DFT results

aqueous-phase Si–Si bond scission in the SiHF2-SiH3 cluster model of Si through acid hydrolysis by H3O⁺, 3 added explicit waters, c(etchant) = 1 mol/L, along the associative path by LC-ωPBE-D3(BJ)/SMD//B3LYP-D4 (remark: this method missed its lab check; probably too high, as the hydronium must stay beside the bond) => ΔG of the reactant complex vs. separated reactants (25 °C) 36.5 kJ/mol, ΔG‡(TS1) vs. separated reactants (Si–O formation + H transfer, 25 °C) 111.3 kJ/mol, free energy of the adduct intermediate relative to the isolated reactants at 25 °C 70.9 kJ/mol, G_rel(TS2) for Si-Si scission and H transfer (T = 25 °C, isolated reactants = 0) 163.2 kJ/mol, Gibbs free energy change from the separated reactants to the product complex at 25 °C -62.5 kJ/mol
aqueous-phase Si–C scission by HF in the SiF3-C(SiH3)3 cluster model of SiC or SiCO, 3 added explicit waters, c(etchant) = 1 mol/L, along the associative path by r²SCAN-D4/SMD//B3LYP-D4 (remark: this method missed its lab check) => ΔG of the reactant complex vs. separated reactants (25 °C) 27.9 kJ/mol, ΔG‡(TS1) vs. separated reactants (Si–F formation + H transfer, 25 °C) 33.2 kJ/mol, free energy of the adduct intermediate relative to the isolated reactants at 25 °C 7.7 kJ/mol, Gibbs free energy change ΔG on going from the separated reactants to the second TS (Si–C scission and hydrogen transfer) at 25 °C 119.3 kJ/mol, Gibbs free energy change from the separated reactants to the product complex at 25 °C -69.3 kJ/mol
reaction in which OH⁻ cleaves the Zr–N bond of ZrF3-NHZr(OH)3, a model fragment of an oxidised zirconium nitride surface, in an aqueous medium, hydrolytic pathway, 1 M etchant, 3 added explicit waters by ωB97M-V/SMD//B3LYP-D4 (remark: this method missed its lab check; includes the metal's uptake of water; the metal may hold too few waters; forms with a further bridge, which can be much lower, were left out) => ΔG of the reactant complex vs. separated reactants (25 °C) -229.8 kJ/mol
aqueous-phase rupture of the Si-H bond of the Si model Si(SiH3)F2-H by F⁻ accompanied by NH4⁺, with 3 extra water molecules treated explicitly, 1 mol L⁻¹ preassembled etchant, via an associative pathway by LC-ωPBE-D3(BJ)/SMD//B3LYP-D4 (remark: this method missed its lab check) => ΔG of the reactant complex vs. separated reactants (25 °C) 28.4 kJ/mol, Gibbs energy of the first transition state relative to the separated reactants (Si-F forms and Si-O forms, 25 °C) 58.4 kJ/mol, free energy of the adduct intermediate relative to the isolated reactants at 25 °C 17.5 kJ/mol, ΔG(TS2) vs. separated reactants (Si-H breaks, 3 H transfers, 25 °C) 71.5 kJ/mol, Gibbs free energy change from the separated reactants to the product complex at 25 °C -101.7 kJ/mol
aqueous cleavage of the Si-O bond of Si(CH3)3-OSiH3 (a cluster model of a low-k organosilicate) by HF with acetic acid, adduct-free direct pathway, 1 M etchant as a preformed complex, 3 added explicit waters by LC-ωPBE-D3(BJ)/SMD//B3LYP-D4 (remark: this method missed its lab check) => ΔG of the reactant complex vs. separated reactants (25 °C) 20.1 kJ/mol
Si–O bond cleavage in Si(OSiH3)(OH)2-OH (a cluster model of SiO2) by aqueous F⁻ in the presence of NH4⁺, with 3 extra water molecules treated explicitly, 1 mol L⁻¹ preassembled etchant, via an associative pathway by ωB97M-V/SMD//B3LYP-D4 (remark: this method missed its lab check) => ΔG of the reactant complex vs. separated reactants (25 °C) 10.9 kJ/mol, ΔG_TS1 relative to the sum of the isolated reactants (Si–F bond making, T = 25 °C) 40.2 kJ/mol, Gibbs free energy at 25 °C of adduct intermediate Int1 referenced to the infinitely separated reactants 19.5 kJ/mol, Gibbs energy ΔG at 25 °C of transition state 2 (2 hydrogen transfers) referenced to infinitely separated reactants 51.3 kJ/mol, relative Gibbs energy of the adduct INT2 (25 °C, separated reactants as zero) 46.8 kJ/mol, relative Gibbs energy of TS3 (Si-O scission and H transfer, 25 °C, separated reactants = 0) 52.6 kJ/mol
the aqueous cleavage of the Ga-As bond of Ga(OH)2(H2O)-AsH2 (a cluster model of GaAs) by HCl, 3 further explicit waters, etchant at 1 mol/L, its parts already together, a path on which the metal first binds the new group by ωB97M-V/SMD//B3LYP-D4 (remark: this method missed its lab check; includes the metal's uptake of water; the metal may hold too few waters) => ΔG of the reactant complex vs. separated reactants (25 °C) -30.0 kJ/mol, ΔG_TS1 relative to the sum of the isolated reactants (Ga–Cl bond making, T = 25 °C) -11.6 kJ/mol, Gibbs energy change at 25 °C from the separated reactants to the first intermediate (bond uncleaved, metal bearing a new group other than water) -54.4 kJ/mol, ΔG(separated reactants → TS2) at 25 °C (H transfer) 26.8 kJ/mol, ΔG(separated reactants → Int2) at 25 °C, with the bond still intact and a new ligand other than water on the metal -20.0 kJ/mol, Gibbs free energy change from the separated reactants to the product complex at 25 °C -38.3 kJ/mol
Sc silicate Sc-O scission by H2O2(aq) (cluster model Sc(OH)2(H2O)-OSi(OH)3, no O-O scission), explicit solvation by 3 further H2O, 1 mol dm⁻³ etchant, mechanism in which the metal first coordinates the new ligand by ωB97M-V/SMD//B3LYP-D4 (remark: this method missed its lab check; includes the metal's uptake of water; the metal may hold too few waters; forms with a further bridge, which can be much lower, were left out) => ΔG of the reactant complex vs. separated reactants (25 °C) -52.7 kJ/mol, ΔG_TS1 relative to the sum of the isolated reactants (Sc–O bond making, T = 25 °C) -19.0 kJ/mol, Gibbs energy change at 25 °C from the separated reactants to the first intermediate (bond uncleaved, metal bearing a new group other than water) -39.6 kJ/mol, Gibbs energy ΔG at 25 °C of transition state 2 (2 hydrogen transfers) referenced to infinitely separated reactants -18.5 kJ/mol, ΔG(separated reactants → Int2) at 25 °C, with the bond still intact and a new ligand other than water on the metal -55.2 kJ/mol, G(TS3, 2 H transfers) − ΣG(isolated reactants) at 25 °C -19.9 kJ/mol